DFT results

At the r²SCAN+D3(BJ) level, crystalline borazine (BNH2) shows a directional harmonic mean hole mass ⟨1/mh*⟩⁻¹ of 5.024 m₀.
According to GLLB-SC, triclinic C14H14N4O6 (space group P-1, triclinic) (pressurized to 1.5 GPa) (remark: doubtful) has a directional harmonic mean hole mass ⟨1/mh*⟩⁻¹ of 7.451 m₀.